Computed values

Task: estimate the MACE-MPA-0 (machine-learned potential) result for Ta$_2$NiRh$_3$ [C2] (remark: doubtful: the cell and its end members may not have kept one structure).
Answer: mixing enthalpy with respect to Immm TaRh$_2$ and Immm TaNi$_2$ -0.731 meV atom⁻¹